When a Si vacancy with added 4 H near the interface of SiO2 on the polar faces of 4H-SiC (distance from interface 1 3.2 Å, within 4H-SiC, (0001) Si-face in contact with SiO2) is calculated with DFT (r2SCAN) (remark: one site in one model; the defect moves or rebonds away from this site; not checked against measurements), the binding energy (positive if bound) relative to 4 separate atoms of interstitial H 7.0 Å into the 4H-SiC (Fermi level at the VBM of 4H-SiC) is 8.45 eV.